{"formula": "Ga6AlN7", "sg": "Cm", "case": "neutral vacant gallium site (Va_Ga) (site 3 of 6), 28-atom supercell", "xc": "r2SCAN0", "remark": "doubtful: the moment doesn't fit the electron count, so bands are partly filled on this k-mesh", "calculated widest gap near the Fermi level [eV]": 0.984, "calculated gap between filled and empty levels [eV]": 0.000, "net spin moment of the cell [μB]": 2, "largest spin moment on one atom [μB]": 0.612}